We ran r2SCAN meta-GGA on an O atom (of a hydroxyl; neighbours Ga at 1.89 Å (which has 4 O), Zn at 2.00 Å (4 O), In at 2.48 Å (6 O); H at 1.017 Å; 1.02 Å from the defect) at interstitial H (charge +1; as a hydroxyl; nearest metals Zn at 2.4 Å, In at 2.6 Å, Ga at 2.6 Å, In at 2.8 Å and In at 2.9 Å) in amorphous InGaZnO₄ quenched at 270 K/ps (remark: not checked against measurements; a learned potential made the glass; without the cell's charged background, about 0.2 eV higher per unit of positive charge; with the core hole its sign may differ) and found that its O 1s binding energy shift without final-state effects, relative to the O average in the defect-free film is 0.75 eV and its defect-induced initial-state shift in the O 1s binding energy of the same atom is 0.86 eV.

We ran r2SCAN meta-GGA on an O atom (bonded to 1 In, 1 Ga and 2 Zn; 3.10 Å from the defect) at an O vacancy holding one H (charge -1; as H on metal; the missing O was bonded to 1 Ga and 2 Zn; nearest metals Zn at 1.6 Å, Zn at 1.9 Å, Ga at 2.0 Å, Zn at 2.9 Å and Ga at 3.3 Å) in a-InGaZnO (In:Ga:Zn = 1:1:2) (remark: not checked against measurements; a learned potential made the glass; it may ionize in a larger cell; metals trap two of the electrons, and in HSE06 such forms are almost never as stable as charge +1; without the cell's charged background, about 0.2 eV higher per unit of positive charge; with the core hole its sign may differ) and found that its O 1s binding energy shift without final-state effects, relative to the O average in the defect-free film is 0.09 eV and its defect-induced initial-state shift in the O 1s binding energy of the same atom is 0.13 eV.

When an O atom (bonded to 3 Ga; 3.21 Å from the defect) at interstitial H (charge -1; as a hydroxyl; nearest metals Ga at 2.6 Å, Ga at 2.6 Å, Ga at 2.8 Å, Ga at 2.8 Å and Ga at 2.9 Å) in am-Ga₂O₃ is calculated with r2SCAN meta-GGA (remark: not checked against measurements; a learned potential made the glass; metals trap two of the electrons, and in HSE06 such forms are almost never as stable as charge +1; without the cell's charged background, about 0.2 eV higher per unit of positive charge; with the core hole its sign may differ), the O 1s binding energy shift without final-state effects, relative to the O average in the defect-free film is -0.31 eV and the defect-induced initial-state shift in the O 1s binding energy of the same atom is -0.51 eV.

We ran r2SCAN meta-GGA on an O atom (bonded to 1 In, 1 Ga and 1 Zn; 2.86 Å from the defect) at an O vacancy (charge 0; the missing O was bonded to 4 In; nearest metals In at 1.7 Å, In at 1.9 Å, In at 2.4 Å, In at 2.7 Å and In at 3.6 Å) in a-InGaZnO (In:Ga:Zn = 2:1:1) (remark: not checked against measurements; a learned potential made the glass; with the core hole its sign may differ) and found that its O 1s binding energy shift without final-state effects, relative to the O average in the defect-free film is -0.17 eV and its defect-induced initial-state shift in the O 1s binding energy of the same atom is 0.07 eV.

We ran r2SCAN meta-GGA on an O atom (neighbours Zn at 2.01 Å (which has 5 O), In at 2.17 Å (5 O), In at 2.23 Å (6 O), In at 2.31 Å (6 O); 3.99 Å from the defect) at interstitial H (charge -1; as H on metal; nearest metals In at 2.0 Å, In at 2.0 Å, In at 2.7 Å, In at 3.1 Å and In at 3.2 Å) in non-crystalline In-Zn oxide of metal composition In:Zn = 5:1 (remark: not checked against measurements; a learned potential made the glass; usually not the lowest form at this charge; includes a lasting rearrangement of the glass; without the cell's charged background, about 0.2 eV higher per unit of positive charge; with the core hole its sign may differ) and found that its O 1s binding energy shift without final-state effects, relative to the O average in the defect-free film is -0.40 eV and its defect-induced initial-state shift in the O 1s binding energy of the same atom is 0.25 eV.

When an O atom (bonded to 3 In and 1 Zn; 2.76 Å from the defect) at interstitial H (charge +1; as a hydroxyl; nearest metals Zn at 2.4 Å, In at 2.7 Å, In at 2.9 Å, In at 2.9 Å and In at 2.9 Å) in amorphous In-Ga-Zn oxide (In:Ga:Zn = 5:1:3) is calculated with r2SCAN meta-GGA (remark: not checked against measurements; a learned potential made the glass; includes a lasting rearrangement of the glass; without the cell's charged background, about 0.2 eV higher per unit of positive charge; with the core hole its sign may differ), the O 1s binding energy shift without final-state effects, relative to the O average in the defect-free film is -0.45 eV and the defect-induced initial-state shift in the O 1s binding energy of the same atom is -0.58 eV.

We ran r2SCAN meta-GGA on an O atom (bonded to 4 Zn; 2.75 Å from the defect) at an O vacancy (charge +2; the missing O was bonded to 4 Zn; nearest metals Zn at 2.3 Å, Zn at 2.7 Å, Zn at 2.8 Å, Zn at 3.4 Å and Zn at 3.7 Å) in non-crystalline Ga-Zn oxide of metal composition Ga:Zn = 1:5 (remark: not checked against measurements; a learned potential made the glass; without the cell's charged background, about 0.2 eV higher per unit of positive charge; with the core hole its sign may differ) and found that its O 1s binding energy shift without final-state effects, relative to the O average in the defect-free film is 0.92 eV and its defect-induced initial-state shift in the O 1s binding energy of the same atom is 0.75 eV.

When an O atom (bonded to 4 In; 3.12 Å from the defect) at an O vacancy (charge 0; the missing O was bonded to 3 In; nearest metals In at 1.9 Å, In at 2.4 Å, In at 3.1 Å, In at 3.7 Å and In at 3.8 Å) in am-In₂O₃ is calculated with r2SCAN meta-GGA (remark: not checked against measurements; a learned potential made the glass; the structure isn't a minimum in HSE06; it may ionize in a larger cell; includes a lasting rearrangement of the glass; with the core hole its sign may differ), the O 1s binding energy shift without final-state effects, relative to the O average in the defect-free film is -0.10 eV and the defect-induced initial-state shift in the O 1s binding energy of the same atom is -0.04 eV.

When an O atom (bonded to 1 In and 2 Ga; 3.16 Å from the defect) at interstitial H (charge -1; as H on metal; nearest metals In at 1.9 Å, In at 2.0 Å, Ga at 2.6 Å, In at 2.9 Å and Ga at 3.4 Å) in non-crystalline In-Ga oxide of metal composition In:Ga = 1:1 is calculated with r2SCAN meta-GGA (remark: not checked against measurements; a learned potential made the glass; usually not the lowest form at this charge; includes a lasting rearrangement of the glass; without the cell's charged background, about 0.2 eV higher per unit of positive charge; with the core hole its sign may differ), the O 1s binding energy shift without final-state effects, relative to the O average in the defect-free film is 0.15 eV and the defect-induced initial-state shift in the O 1s binding energy of the same atom is 0.15 eV.

When an O atom (bonded to 2 In, 1 Ga and 1 Zn; 3.89 Å from the defect) at interstitial H (charge -1; as H on metal; nearest metals Zn at 1.6 Å, In at 1.9 Å, In at 3.0 Å, Zn at 3.3 Å and Zn at 3.3 Å) in a-InGaZnO (In:Ga:Zn = 2:2:1) is calculated with r2SCAN meta-GGA (remark: not checked against measurements; a learned potential made the glass; usually not the lowest form at this charge; includes a lasting rearrangement of the glass; without the cell's charged background, about 0.2 eV higher per unit of positive charge; with the core hole its sign may differ), the O 1s binding energy shift without final-state effects, relative to the O average in the defect-free film is 0.07 eV and the defect-induced initial-state shift in the O 1s binding energy of the same atom is -0.18 eV.

When an O atom (bonded to 2 In and 1 Zn; 3.94 Å from the defect) at an O vacancy (charge 0; the missing O was bonded to 1 In, 2 Ga and 1 Zn; nearest metals In at 1.7 Å, Ga at 2.0 Å, Zn at 2.1 Å, Ga at 2.2 Å and In at 3.7 Å) in a-InGaZnO (In:Ga:Zn = 3:1:2) is calculated with r2SCAN meta-GGA (remark: not checked against measurements; a learned potential made the glass; it may ionize in a larger cell; with the core hole its sign may differ), the O 1s binding energy shift without final-state effects, relative to the O average in the defect-free film is -0.37 eV and the defect-induced initial-state shift in the O 1s binding energy of the same atom is 0.00 eV.

We ran r2SCAN meta-GGA on an O atom (bonded to 2 In and 2 Zn; 3.44 Å from the defect) at interstitial H (charge -1; as a hydroxyl; nearest metals In at 2.6 Å, Zn at 2.7 Å, In at 2.7 Å, In at 2.7 Å and In at 2.8 Å) in a-InGaZnO (In:Ga:Zn = 2:1:2) (remark: not checked against measurements; a learned potential made the glass; it may ionize in a larger cell; metals trap two of the electrons, and in HSE06 such forms are almost never as stable as charge +1; includes a lasting rearrangement of the glass; without the cell's charged background, about 0.2 eV higher per unit of positive charge; with the core hole its sign may differ) and found that its O 1s binding energy shift without final-state effects, relative to the O average in the defect-free film is 0.51 eV and its defect-induced initial-state shift in the O 1s binding energy of the same atom is 0.23 eV.

We ran r2SCAN meta-GGA on an O atom (bonded to 1 In and 2 Ga; 3.72 Å from the defect) at interstitial H (charge -1; as H on metal; nearest metals In at 1.9 Å, In at 2.1 Å, In at 3.0 Å, Zn at 3.3 Å and Ga at 3.6 Å) in a-InGaZnO (In:Ga:Zn = 4:2:3) (remark: not checked against measurements; a learned potential made the glass; usually not the lowest form at this charge; without the cell's charged background, about 0.2 eV higher per unit of positive charge; with the core hole its sign may differ) and found that its O 1s binding energy shift without final-state effects, relative to the O average in the defect-free film is 0.11 eV and its defect-induced initial-state shift in the O 1s binding energy of the same atom is -0.12 eV.

We ran r2SCAN meta-GGA on an O atom (bonded to 1 In and 2 Zn; 3.68 Å from the defect) at interstitial H (charge -1; as a hydroxyl; nearest metals Zn at 2.5 Å, In at 2.6 Å, In at 2.7 Å, Zn at 2.8 Å and In at 2.8 Å) in amorphous In-Zn oxide (In:Zn = 1:1) (remark: not checked against measurements; a learned potential made the glass; it may ionize in a larger cell; metals trap two of the electrons, and in HSE06 such forms are almost never as stable as charge +1; includes a lasting rearrangement of the glass; without the cell's charged background, about 0.2 eV higher per unit of positive charge; with the core hole its sign may differ) and found that its O 1s binding energy shift without final-state effects, relative to the O average in the defect-free film is -0.18 eV and its defect-induced initial-state shift in the O 1s binding energy of the same atom is -0.09 eV.

When an O atom (of a hydroxyl; neighbours Zn at 2.06 Å (which has 4 O), In at 2.21 Å (5 O), In at 2.37 Å (5 O); H at 0.990 Å; 0.99 Å from the defect) at interstitial H (charge -1; as a hydroxyl; nearest metals Zn at 2.3 Å, Zn at 2.4 Å, Ga at 2.5 Å, In at 2.7 Å and In at 3.0 Å) in a-InGaZnO (In:Ga:Zn = 1:2:1) is calculated with r2SCAN meta-GGA (remark: not checked against measurements; a learned potential made the glass; metals trap two of the electrons, and in HSE06 such forms are almost never as stable as charge +1; without the cell's charged background, about 0.2 eV higher per unit of positive charge; with the core hole its sign may differ), the O 1s binding energy shift without final-state effects, relative to the O average in the defect-free film is 0.30 eV and the defect-induced initial-state shift in the O 1s binding energy of the same atom is 0.02 eV.

We ran r2SCAN meta-GGA on an O atom (bonded to 1 In and 2 Zn; 3.18 Å from the defect) at interstitial H (charge +1; as a hydroxyl; nearest metals Zn at 2.5 Å, In at 2.6 Å, In at 2.7 Å, In at 3.1 Å and Ga at 3.2 Å) in a-InGaZnO (In:Ga:Zn = 5:1:6) (remark: not checked against measurements; a learned potential made the glass; without the cell's charged background, about 0.2 eV higher per unit of positive charge; with the core hole its sign may differ) and found that its O 1s binding energy shift without final-state effects, relative to the O average in the defect-free film is -0.27 eV and its defect-induced initial-state shift in the O 1s binding energy of the same atom is 0.14 eV.

When an O atom (bonded to 3 In; to 2 In and 1 Zn without the defect; 2.00 Å from the defect) at an O vacancy (charge +2; the missing O was bonded to 2 In and 2 Zn; nearest metals In at 2.0 Å, In at 2.2 Å, Zn at 2.7 Å, Zn at 3.2 Å and Zn at 3.7 Å) in amorphous In-Ga-Zn oxide (In:Ga:Zn = 1:3:2) is calculated with r2SCAN meta-GGA (remark: not checked against measurements; a learned potential made the glass; without the cell's charged background, about 0.2 eV higher per unit of positive charge; with the core hole its sign may differ), the O 1s binding energy shift without final-state effects, relative to the O average in the defect-free film is 0.09 eV and the defect-induced initial-state shift in the O 1s binding energy of the same atom is 0.43 eV.

When an O atom (bonded to 1 In and 2 Zn; to 1 In and 3 Zn without the defect; 2.92 Å from the defect) at an O vacancy holding two H (charge +2; as one H on metal and a hydroxyl; the missing O was bonded to 1 In and 3 Zn; nearest metals Zn at 1.9 Å, Zn at 2.2 Å, In at 2.3 Å, Zn at 2.8 Å and Zn at 3.1 Å) in non-crystalline In-Zn oxide of metal composition In:Zn = 1:5 is calculated with r2SCAN meta-GGA (remark: not checked against measurements; a learned potential made the glass; without the cell's charged background, about 0.2 eV higher per unit of positive charge; with the core hole its sign may differ), the O 1s binding energy shift without final-state effects, relative to the O average in the defect-free film is 0.04 eV and the defect-induced initial-state shift in the O 1s binding energy of the same atom is 0.13 eV.

When an O atom (bonded to 3 Zn; 2.94 Å from the defect) at interstitial H (charge -1; as H on metal; nearest metals Zn at 1.6 Å, Ga at 2.4 Å, Zn at 2.8 Å, Zn at 2.9 Å and Zn at 3.0 Å) in amorphous In-Ga-Zn oxide (In:Ga:Zn = 1:3:6) is calculated with r2SCAN meta-GGA (remark: not checked against measurements; a learned potential made the glass; usually not the lowest form at this charge; without the cell's charged background, about 0.2 eV higher per unit of positive charge; with the core hole its sign may differ), the O 1s binding energy shift without final-state effects, relative to the O average in the defect-free film is -0.76 eV and the defect-induced initial-state shift in the O 1s binding energy of the same atom is -0.07 eV.

When an O atom (bonded to 2 In and 1 Zn; to 2 In and 2 Zn without the defect; 2.38 Å from the defect) at an O vacancy holding one H (charge +1; as H on metal; the missing O was bonded to 1 In, 2 Ga and 1 Zn; nearest metals Ga at 1.8 Å, Zn at 2.0 Å, Ga at 2.3 Å, In at 2.6 Å and In at 3.3 Å) in amorphous In-Ga-Zn oxide (In:Ga:Zn = 2:1:3) is calculated with r2SCAN meta-GGA (remark: not checked against measurements; a learned potential made the glass; without the cell's charged background, about 0.2 eV higher per unit of positive charge; with the core hole its sign may differ), the O 1s binding energy shift without final-state effects, relative to the O average in the defect-free film is -0.31 eV and the defect-induced initial-state shift in the O 1s binding energy of the same atom is 0.05 eV.

We ran r2SCAN meta-GGA on an O atom (bonded to 3 In and 1 Ga; 3.43 Å from the defect) at interstitial H (charge +1; as a hydroxyl; nearest metals Ga at 2.5 Å, Ga at 2.6 Å, Ga at 2.6 Å, In at 2.8 Å and In at 2.9 Å) in amorphous In-Ga oxide (In:Ga = 2:1) (remark: not checked against measurements; a learned potential made the glass; without the cell's charged background, about 0.2 eV higher per unit of positive charge; with the core hole its sign may differ) and found that its O 1s binding energy shift without final-state effects, relative to the O average in the defect-free film is 0.13 eV and its defect-induced initial-state shift in the O 1s binding energy of the same atom is -0.27 eV.